Calculated properties

aminated (001) surface of monoclinic HfO₂ with bridging NH₂ and OH densities of 3.8 and 3.8 nm⁻², respectively, reaction SiMe3(NMe2) → SiMe3* + NMe2* (SiMe3(NMe2) = (dimethylamino)trimethylsilane), lateral cell area 1.06 nm², under 10 Pa of gas
functional: transition-state theory on ωB97M-V//r²SCAN+rVV10
remark: r2SCAN+rVV10 missed its lab check on sticking probabilities; the product can fall back, so it assumes a further step that takes 1 s; the slab has a lower form; with estimated vibrations
log10 of the net rate per site in s⁻¹, ignoring competing reactions (150 °C): -15.2
log10 of the net rate per site in s⁻¹, ignoring competing reactions (250 °C): -15.3
log10 of the net rate per site in s⁻¹, ignoring competing reactions (350 °C): -15.3
log10 of the net rate per site in s⁻¹, ignoring competing reactions (450 °C): -15.3

elementary step HCOOH* → CHOH* + O* on CO-covered Ru(0001) with 5.9 preadsorbed CO per nm², slab area 1.02 × 10⁻¹⁴ cm² per cell
functional: harmonic transition-state theory on rev-vdW-DF2
remark: this method missed its lab check on clean surfaces' barriers; an adsorbed state may be short-lived
log10 of the backward rate constant in s⁻¹ (300 °C, per site at unit coverages): 0.6

a-In-Ga-O (cation ratio In:Ga = 1:1), O atom (neighbours Ga at 1.84 Å (which has 4 O), Ga at 1.88 Å (4 O), In at 2.08 Å (5 O); 3.06 Å from the defect) at interstitial H (charge -1; as H on metal; nearest metals In at 1.7 Å, In at 2.0 Å, Ga at 3.2 Å, Ga at 3.5 Å and In at 3.5 Å)
functional: LAK ΔSCF on r²SCAN geometries
remark: not checked against measurements; a learned potential made the glass; usually not the lowest form at this charge; includes a lasting rearrangement of the glass; without the cell's charged background, about 0.2 eV higher per unit of positive charge
core-level O 1s binding-energy shift (relative to its element's mean in the defect-free film): 0.59 eV

α-cristobalite SiO₂(101) with OSiMe3 and OH coverages of 2.4 and 2.4 nm⁻², C atom (in C3H6O2; bonded to 2 O and C, and to C of the surface) of reacted EtCOOH (turned into C4H9O2 (with CH3 from the slab, on Si)), adsorbate coverage of 0.61 per nm²
functional: r²SCAN+rVV10
remark: one of several forms of this termination; other products may be lower
bond length C-O: 1.42 Å
bond length C-C: 1.53 Å
bond length C-C (to the surface): 1.52 Å
height above the adsorbate-free surface's top heavy atom: -0.3 Å

gaseous bis(ethylcyclopentadienyl)ruthenium (Ru(EtCp)2), C atom (bonded to H, 2 C and Ru; the lower in binding energy of 2 such; one of 4 alike), isolated gas-phase molecule
functional: HSE06 ΔSCF on r²SCAN+rVV10 geometries
remark: its lab check passed, but lacked some of these elements
core-level C 1s binding energy (from the vacuum level, calibrated to one measured line): 289.85 eV
core-level C 1s binding-energy shift (relative to C bonded to 4 H in gaseous CH4): -0.99 eV

Si2N2O (space group Cmc21), N on O's site, charge 0, spin 1/2, about Cs symmetry, nucleus: Si with 4 N at 1.70 to 1.72 Å, 1.7 Å from the atom with the most spin, mean of 2 alike
functional: HSE06
remark: the isotropic part lacks core polarization
isotropic ²⁹Si hyperfine coupling a: 32.7 MHz
axial ²⁹Si hyperfine coupling b (A∥ = a + 2b): -0.94 MHz

the aqueous reaction NH2OH + Si(OH)4 → Si(OH)3(ONH2) + H2O, undissociated molecules at 1 mol/L in pure water, no explicit solvent
functional: ωB97M-V/C-PCM//B3LYP-D4
remark: checked against only a few measurements
Gibbs energy of reaction at 25 °C: 16.9 kJ/mol

near-interface C dangling-bond defect (three Si neighbors) in the polar-face SiO₂/4H-SiC stack after substitution of B for the undercoordinated atom, 0.9 Å into the 4H-SiC from its (0001̄) carbon-face interface with SiO₂ (interface 2)
functional: r²SCAN
remark: one site in one model; one charge is only metastable; the same calculation in HSE06 missed its lab check
transition level above valence band of 4H-SiC (-1/-2): 3.37 eV

gas-phase dissociative electron attachment e⁻ + TaMe2 → TaMe + CH3⁻
functional: CCSD(T)//ωB97X-D3(BJ)
remark: not checked against measurements; spin-contaminated
thermochemical threshold energy at 0 K: 2.91 eV

indium- and tantalum-doped TiO₂ anatase (1 In and 1 Ta in place of titanium in 8 formula units), lowest-energy configuration in the search, zero-stress geometry, symmetry P4̄2m, a ≤ b along the parent anatase axes
functional: r²SCAN+rVV10
remark: not checked against measurements; functionals disagree on whether it's polar; its symmetry isn't settled; includes local shifts around the defects
ionic polarization from formal charges: 0.0 μC/cm²

the gas-phase dissociative electron attachment e⁻ + BMe2(NH2) → BMe(NH2)⁻ + CH3
functional: ωB97M-V//ωB97X-D3(BJ)
remark: not checked against measurements
thermochemical threshold energy at 0 K: 4.50 eV

the gas-phase dissociative electron attachment e⁻ + ZrF(OH)3 → ZrF(OH)2 + OH⁻
functional: ωB97M-V//ωB97X-D3(BJ)
remark: not checked against measurements
thermochemical threshold energy at 0 K: 3.73 eV

CH₃CH₂O adsorbed on CH₂CHCH₂-precovered Mo(110) with 2.7 CH₂CHCH₂ per nm², slab area 1.12 × 10⁻¹⁴ cm² per cell
functional: RPBE//rev-vdW-DF2
remark: the same calculation in rev-vdW-DF2 missed its lab check on clean surfaces
formation energy (against CH4(g), H2O(g) and H2(g)): 1.40 eV
change in adsorption energy from the clean surface (positive if weaker): 0.44 eV

transfer of the cyclopentadienyl ring from adsorbed CpAl(CH₃CH(CH₂)CH₃)2 to the Al/Co-terminated CoAl(110) surface to leave adsorbed Al(CH₃CH(CH₂)CH₃)2
functional: harmonic transition-state theory on rev-vdW-DF2
remark: this method missed its lab check on barriers; the barrier may be too low, as DFT didn't follow the whole path
log10 of the forward rate constant in s⁻¹ (200 °C): 6.9
log10 of the forward rate constant in s⁻¹ (300 °C): 8.1
log10 of the forward rate constant in s⁻¹ (400 °C): 9.0
log10 of the backward rate constant in s⁻¹ (300 °C, per site at unit coverages): 6.6
log10 of the reaction probability per collision from the gas (300 °C): 0.0

gas-phase dissociative electron attachment e⁻ + Mo(NtBu)Me2 → Mo(NtBu)Me⁻ + CH3
functional: r²SCAN-D4//ωB97X-D3(BJ)
remark: not checked against measurements
thermochemical threshold energy at 0 K: 1.89 eV

adsorbed H₂O₂ on bare Rh(111), coverage 1.01 per nm², reacted: split into O (on Rh) and OH2 (on Rh), 1 O-O and 1 O-H bonds opened and 1 O-H bond formed
functional: r²SCAN+rVV10
remark: this method missed its lab check; other products may be lower
reactive adsorption energy from the gas (negative if exothermic): -3.96 eV

product complex for the gas-phase ligand-exchange reaction BBr₃ + AlH(CH₃)₂ → BHBr₂ + Al(CH₃)₂Br, in the singlet electronic state
functional: ωB97X-D3(BJ)
Al-Br distance (bond that the reaction forms): 2.46 Å
Al-Br Mayer bond order (bond that the reaction forms): 0.59

a-Ga-Zn-O (cation ratio Ga:Zn = 1:5), Zn atom (with a share of the trapped electrons; neighbours O at 1.95, 1.98 and 2.08 Å; nearest metal Ga at 2.40 Å; 4.55 Å from the defect) at interstitial H (charge -1; as a hydroxyl; nearest metals Zn at 2.2 Å, Ga at 2.3 Å, Zn at 2.5 Å, Zn at 2.6 Å and Zn at 2.7 Å)
functional: r²SCAN
remark: a learned potential made the glass; metals trap two of the electrons, and in HSE06 such forms are almost never as stable as charge +1; includes a lasting rearrangement of the glass
gain of s electrons in the atom's sphere (relative to the same atom without the defect): 0.08

the aqueous cleavage of the Ga-Sb bond of Ga(OH)2(H2O)-SbH2 (a cluster model of GaSb) by HCl, 3 further explicit waters, etchant at 1 mol/L, its parts already together, a path on which the metal first binds the new group
functional: r²SCAN-D4/SMD//B3LYP-D4
remark: this method missed its lab check; the change with temperature is unreliable; the metal has fewer neighbors than in many solids, so may react far more easily than its film; the metal may hold too few waters; ωB97M-V's barriers on metals are below measured ones
log10 of the Eyring rate per bond in s⁻¹ (80 °C, 1 mol/L of preassociated etchant): -0.6

gaseous cyclo[CH(CH2CH3)CH2CH2CH2CH2], 10 Pa diluted in 100 Pa N₂
functional: unimolecular rate theory on PBE0-D3(BJ)
remark: the same calculation in ωB97M-V missed its lab check on main-group rates; faster routes may be missing
log10 of an upper bound on the total one-step unimolecular decomposition rate in s⁻¹ (100 °C): -26.9
log10 of an upper bound on the total one-step unimolecular decomposition rate in s⁻¹ (200 °C): -16.9
log10 of an upper bound on the total one-step unimolecular decomposition rate in s⁻¹ (300 °C): -10.4
log10 of an upper bound on the total one-step unimolecular decomposition rate in s⁻¹ (400 °C): -5.8
temperature at which an upper bound on the total one-step unimolecular decomposition rate reaches 0.01 s⁻¹: 515 °C

polar orthorhombic (Pca21) ZrO₂ with Ti on 6.25% of the cation sites, (001) thin film, -2% epitaxial strain, one Zr₃₀Ti₂O₆₄ SQS supercell, lowest unconstrained path found for ferroelectric switching of 32 f.u.
functional: HSE06 on r²SCAN+rVV10 geometries
remark: not checked against measurements; the path passes a structure below both polar states
switching barrier: 31.5 meV per formula unit

amorphous mixed oxide of indium, gallium and zinc in the atomic proportions 2:2:1, O atom (neighbours Ga at 1.80 Å (which has 4 O), Ga at 1.80 Å (4 O); 2.92 Å from the defect) at interstitial H (charge -1; as H on metal; nearest metals Ga at 1.7 Å, Zn at 1.8 Å, Zn at 2.7 Å, Ga at 3.0 Å and Ga at 3.1 Å)
functional: r²SCAN ΔSCF
remark: not checked against measurements; a learned potential made the glass; usually not the lowest form at this charge; without the cell's charged background, about 0.2 eV higher per unit of positive charge
core-level O 1s binding-energy shift (relative to its element's mean in the defect-free film): -0.26 eV

monoclinic P21/c ZrO₂ co-doped with Lu (6.25%) and Nb (6.25%) on the cation sublattice, fully relaxed Zr₂₈Lu₂Nb₂O₆₄ supercell, one special quasi-random structure
functional: PBEsol
mean static permittivity (at fixed strain): 21.3
lowest principal static permittivity (at fixed strain): 17.2
middle principal static permittivity (at fixed strain): 22.4
highest principal static permittivity (at fixed strain): 24.4

CH₃NCCH₂ adsorbed on Si-terminated IrSi(011) (axes b < a < c)
functional: optB88-vdW//rev-vdW-DF2
remark: the same calculation in rev-vdW-DF2 missed its lab check
adsorption energy (negative if bound): -2.50 eV
formation energy (against CH4(g), NH3(g) and H2(g)): 2.53 eV

the reaction Pt(acac)2* + H* → Pt(acac)* + Hacac* on Si-terminated PtSi(011) (axes b < a < c), Hacac: acetylacetone (enol), acac: acetylacetonate
functional: rev-vdW-DF2
remark: this method puts whole depositions too far uphill
reaction energy (each species adsorbed separately): -2.72 eV

Al-segregated Mo(110)/3C-SiC(111) coincidence interface, Si-terminated, area per solute 0.84 nm², supercell with 6:5 surface cells, rotation angle 19.5°, in-plane strains in SiC of 2.3% and 0.2%
functional: r²SCAN
remark: not checked against measurements; an idealized interface, with no sites tried inside the SiC
free-surface segregation energy from a substitutional site in bulk Mo (negative if bound) (solute on the Mo fracture surface): -0.98 eV

β-Si₃N₄ (0001) facet functionalized with NH₂ at 6.0/nm² and NH at 6.0/nm², N atom (in C9H24HfN3; bonded to 2 C and Hf; accepting an H bond from N; one of 3 alike) of the adsorbed product of the step N-H* + Hf(NEtMe)4 → N-Hf(NEtMe)3* + HNEtMe, adsorbate coverage of 0.67 per nm²
functional: PBEsol ΔSCF on r²SCAN+rVV10 geometries
remark: its lab check passed, but had no case like this; the product may have lower forms
core-level N 1s binding energy (from the vacuum level of the adsorbate-free surface, calibrated to one measured line): 401.46 eV
core-level N 1s binding-energy shift (relative to the substrate's own line): 0.91 eV

clean Cu(111), reaction CoCp2 → Co(C5H5)* + C5H5* (CoCp2 = bis(cyclopentadienyl)cobalt) at a full inhibitor layer of acetylacetone (enol) (bound by Hacac → C5H7O2* + ½ H2; 2.7 per nm²), less one molecule per cell,, 1.48 nm² of surface per supercell
functional: r²SCAN+rVV10
remark: not checked against measurements; an unconfirmed saddle; the inhibitors move aside, over an unknown barrier
transition-state energy (relative to the separated reactants): 0.52 eV
activation barrier (from the adsorbed state): 1.58 eV
shift of the transition-state energy by the inhibitor (inhibited less uninhibited surface, each at its best site): 0.37 eV

Ni substituting for Ru at the Σ3 (111)[1-10] symmetric tilt grain boundary in CsCl-type RuAl, 6.49 solute atoms per nm²
functional: PBEsol + Landauer transport
remark: the same calculation in r2SCAN missed its lab check on pure metals' clean boundaries; the solute hardly binds there; the solute's site lies off the boundary plane; may not be converged
specific resistance added to the clean boundary's: -0.6 fΩ m²
specific resistance: 0.897 fΩ m²
mean electron reflection probability: 55.4 %
Landauer conductance per area: 0.6181 ×10¹⁵ S/m²

amorphous mixed oxide of indium, gallium and zinc in the atomic proportions 3:1:1, O atom (neighbours Zn at 1.94 Å (which has 4 O), In at 2.01 Å (5 O), In at 2.10 Å (6 O), Zn at 2.19 Å (4 O); 2.2 Å from the defect) at an O vacancy (charge +2; the missing O was bonded to 2 In, 1 Ga and 1 Zn; nearest metals Zn at 2.1 Å, In at 2.4 Å, Ga at 2.5 Å, In at 2.7 Å and Zn at 3.3 Å)
functional: r²SCAN
remark: such values missed their lab check; a learned potential made the glass; includes a lasting rearrangement of the glass
quadrupole coupling C_Q of ¹⁷O: 2.76 MHz
field-gradient asymmetry η: 0.14

Si(100)-(2×1) slab fully H-capped at the dimers, one H per dimer atom, etch step H2O2(g) → H2O (near the surface, with no covalent bond to it) + O (on its neighbour Si), with the surface's Si-Si parted (the first reaction of H2O2 near the C-Si dimer bond of (*Si)2(*SiH)CH; C in place of the reacting Si atom), periodic surface cell, 1.18 nm² in area
functional: transition-state theory on r²SCAN+rVV10
remark: this method missed its lab check on barriers; another bond may react more easily
log10 of the rate of crossing the barrier in s⁻¹ (from the gas at 1 Torr, per free site, 25 °C): -0.8
log10 of the rate of crossing the barrier in s⁻¹ (from the gas at 1 Torr, per free site, 250 °C): 0.5
log10 of the rate of crossing the barrier in s⁻¹ (from the gas at 1 Torr, per free site, 600 °C): 1.5
log10 of the rate constant of crossing the barrier in s⁻¹ (from the adsorbed state, 25 °C): 3.3
log10 of the rate constant of crossing the barrier in s⁻¹ (from the adsorbed state, 250 °C): 7.0
log10 of the rate constant of crossing the barrier in s⁻¹ (from the adsorbed state, 600 °C): 9.0

ABC-type thermal ALD of Ir on Ir(111) (A = Ir(EtCp)(CO)2, B = O₂, C = H₂), doses: 10 Pa for 2 s then 100 Pa for 10 s then 100 Pa for 10 s, with 5 s purges
functional: a mean-field microkinetic model on rev-vdW-DF2 (worse than guessing on published processes)
remark: this model missed its lab check; the precursor already loosens a ligand as it lands; the model has no sink for the precursor's carbon, so any that stays limits growth; no sign that the precursor is stable; rests on which adsorbates are assumed to crowd each other; the precursor may go on decomposing, so the real window may end far lower; the film may be impure; by-products leave only because the model's crowding weakens their binding; near this end, the outcome rests on a by-product's vapour pressure, which is very unsure
highest temperature of the ALD window (scanned from 50 to 400 °C): 400 °C